First-principles data

formula & space group & system & method & electronic density of states near the Fermi level (within about 0.4 eV) [states/eV per atom] \\
\hline
ordered Hf0.5Ti0.5NiCuIn & P-4m2, tetragonal & substitutional Tl impurity at the In site (Tl_In) (site 1 of 2), 1 out of 8 & HISS & 0.301 \\
Pt2CuAl & Pmmm, orthorhombic & substitutional Zn impurity at the Cu site (Zn_Cu), 1 out of 8 & PBEsol & 0.235 \\
Sn5Ge2Si5 & P3m1, trigonal & substitutional Al impurity at the Si site (Al_Si) (site 5 of 5), 1 out of 15 & r2SCAN+SOC & 0.087 \\
Au8Zn2Sn & C2/m & - & vdW-DF2 & 0.272 \\